a-InGaZnO₄, In atom (bonded to 6 O; 3.35 Å from the defect) at an O vacancy (charge +2; the missing O was bonded to 3 In and 1 Ga; nearest metals Ga at 2.1 Å, In at 2.3 Å, In at 2.4 Å, In at 2.5 Å and Zn at 3.1 Å) by LAK on r2SCAN geometries (remark: such values missed their lab check, which had only other elements; a learned potential made the glass; includes a lasting rearrangement of the glass) → quadrupole coupling C_Q of ¹¹⁵In 197 MHz
amorphous oxide with a metal composition of In:Ga:Zn = 3:1:2, In atom (bonded to 6 O; 2.69 Å from the defect) at interstitial H (charge -1; as a hydroxyl; nearest metals Zn at 2.3 Å, In at 2.4 Å, In at 2.7 Å, In at 2.8 Å and In at 3.0 Å) by HSE06 on r2SCAN geometries (remark: such values missed their lab check, which had only other elements; a learned potential made the glass; metals trap two of the electrons, and in HSE06 such forms are almost never as stable as charge +1; includes a lasting rearrangement of the glass; the sign means little, as η is near 1) → quadrupole coupling C_Q of ¹¹⁵In -162 MHz
amorphous oxide with a metal composition of In:Ga:Zn = 10:1:1, In atom (bonded to 5 O; 2.55 Å from the defect) at interstitial H (charge -1; as a hydroxyl; nearest metals In at 2.5 Å, In at 2.6 Å, In at 2.8 Å, In at 2.8 Å and Zn at 3.4 Å) by HSE06 on r2SCAN geometries (remark: such values missed their lab check, which had only other elements; a learned potential made the glass; it may ionize in a larger cell; metals trap two of the electrons, and in HSE06 such forms are almost never as stable as charge +1) → quadrupole coupling C_Q of ¹¹⁵In 140 MHz
amorphous InGaO_x (In/Ga = 1/1), In atom (bonded to 6 O; 2.68 Å from the defect) at interstitial H (charge -1; as H on metal; nearest metals Ga at 1.8 Å, In at 2.0 Å, In at 2.7 Å, In at 3.1 Å and In at 3.4 Å) by DFT (r2SCAN) (remark: such values missed their lab check, which had only other elements; a learned potential made the glass; usually not the lowest form at this charge; includes a lasting rearrangement of the glass) → quadrupole coupling C_Q of ¹¹⁵In -173 MHz, field-gradient asymmetry η 0.49
amorphous InZnO_x (In/Zn = 1/1), In atom (with a share of the trapped electrons; neighbours O at 2.11, 2.14, 2.26 and 2.46 Å; nearest metal In at 2.83 Å; 1.69 Å from the defect) at an O vacancy holding one H (charge -1; as H on metal; the missing O was bonded to 3 In and 1 Zn; nearest metals In at 1.7 Å, In at 2.3 Å, In at 2.5 Å, In at 2.5 Å and Zn at 3.5 Å) by HSE06 on r2SCAN geometries (remark: such values missed their lab check, which had only other elements; a learned potential made the glass; it may ionize in a larger cell; metals trap two of the electrons, and in HSE06 such forms are almost never as stable as charge +1) → quadrupole coupling C_Q of ¹¹⁵In -172 MHz, field-gradient asymmetry η 0.67
amorphous In-Ga-Zn oxide (In:Ga:Zn = 2:2:1), In atom (bonded to 6 O at 2.09 to 2.32 Å), defect-free, quenched sample 5 by DFT (r2SCAN) (remark: such values missed their lab check, which had only other elements; a learned potential made the glass; the sign means little, as η is near 1) → quadrupole coupling C_Q of ¹¹⁵In 138 MHz, field-gradient asymmetry η 0.91
amorphous InZnO_x (In/Zn = 1/3), In atom (bonded to 6 O; 3.00 Å from the defect) at interstitial H (charge -1; as a hydroxyl; nearest metals In at 2.4 Å, Zn at 2.5 Å, Zn at 2.6 Å, Zn at 2.8 Å and Zn at 2.9 Å) by LAK on r2SCAN geometries (remark: such values missed their lab check, which had only other elements; a learned potential made the glass; it may ionize in a larger cell; metals trap two of the electrons, and in HSE06 such forms are almost never as stable as charge +1; includes a lasting rearrangement of the glass) → quadrupole coupling C_Q of ¹¹⁵In 172 MHz
amorphous In-Ga-Zn oxide (In:Ga:Zn = 3:2:1), In atom (bonded to 5 O; 3.95 Å from the defect) at interstitial H (charge -1; as a hydroxyl; nearest metals Zn at 2.6 Å, Ga at 2.6 Å, In at 2.8 Å, Ga at 2.9 Å and Zn at 3.3 Å) by LAK on r2SCAN geometries (remark: such values missed their lab check, which had only other elements; a learned potential made the glass; metals trap two of the electrons, and in HSE06 such forms are almost never as stable as charge +1; includes a lasting rearrangement of the glass) → quadrupole coupling C_Q of ¹¹⁵In 214 MHz
amorphous In-Zn oxide (In:Zn = 5:1), In atom (bonded to 5 O at 2.08 to 2.26 Å), defect-free, quenched sample 1 by LAK on r2SCAN geometries (remark: such values missed their lab check, which had only other elements; a learned potential made the glass) → quadrupole coupling C_Q of ¹¹⁵In 292 MHz
amorphous oxide with a metal composition of In:Ga:Zn = 4:2:3, In atom (bonded to 5 O; 3.75 Å from the defect) at an O vacancy (charge +2; the missing O was bonded to 1 In, 1 Ga and 2 Zn; nearest metals Zn at 2.3 Å, Zn at 2.3 Å, Ga at 2.9 Å, Ga at 3.2 Å and In at 3.7 Å) by DFT (r2SCAN) (remark: such values missed their lab check, which had only other elements; a learned potential made the glass; includes a lasting rearrangement of the glass; the sign means little, as η is near 1) → quadrupole coupling C_Q of ¹¹⁵In 144 MHz, field-gradient asymmetry η 0.98
amorphous oxide with a metal composition of In:Ga:Zn = 2:1:1, In atom (bonded to 6 O at 2.09 to 2.45 Å), pristine, quenched model 4 by HSE06 on r2SCAN geometries (remark: such values missed their lab check, which had only other elements; a learned potential made the glass) → quadrupole coupling C_Q of ¹¹⁵In -175 MHz
amorphous InZnO_x (In/Zn = 2/1), In atom (bonded to 6 O at 2.16 to 2.37 Å), pristine, quenched model 1 by HSE06 on r2SCAN geometries (remark: such values missed their lab check, which had only other elements; a learned potential made the glass) → quadrupole coupling C_Q of ¹¹⁵In 202 MHz
a-In₂O₃, In atom (bonded to 5 O; 2.42 Å from the defect) at interstitial H (charge -1; as a hydroxyl; nearest metals In at 2.2 Å, In at 2.4 Å, In at 2.5 Å, In at 3.0 Å and In at 3.4 Å) by HSE06 on r2SCAN geometries (remark: such values missed their lab check, which had only other elements; a learned potential made the glass; it may ionize in a larger cell; metals trap two of the electrons, and in HSE06 such forms are almost never as stable as charge +1) → quadrupole coupling C_Q of ¹¹⁵In -258 MHz
amorphous oxide with a metal composition of In:Ga:Zn = 4:1:1, In atom (bonded to 6 O at 2.14 to 2.28 Å), pristine, quenched model 4 by HSE06 on r2SCAN geometries (remark: such values missed their lab check, which had only other elements; a learned potential made the glass; the sign means little, as η is near 1) → quadrupole coupling C_Q of ¹¹⁵In -167 MHz
amorphous In-Ga-Zn oxide (In:Ga:Zn = 1:3:2), In atom (bonded to 5 O; 3.93 Å from the defect) at an O vacancy holding one H (charge -1; as H on metal; the missing O was bonded to 2 In, 1 Ga and 1 Zn; nearest metals Ga at 1.8 Å, In at 1.9 Å, Zn at 2.6 Å, In at 3.0 Å and Ga at 3.6 Å) by DFT (r2SCAN) (remark: such values missed their lab check, which had only other elements; a learned potential made the glass; it may ionize in a larger cell; metals trap two of the electrons, and in HSE06 such forms are almost never as stable as charge +1) → quadrupole coupling C_Q of ¹¹⁵In -200 MHz, field-gradient asymmetry η 0.18
amorphous oxide with a metal composition of In:Ga:Zn = 5:1:6, In atom (bonded to 5 O; 3.65 Å from the defect) at an O vacancy (charge 0; the missing O was bonded to 1 In, 1 Ga and 2 Zn; nearest metals Ga at 1.7 Å, In at 1.8 Å, Zn at 1.9 Å, Zn at 2.8 Å and Zn at 2.9 Å) by HSE06 on r2SCAN geometries (remark: such values missed their lab check, which had only other elements; a learned potential made the glass) → quadrupole coupling C_Q of ¹¹⁵In 232 MHz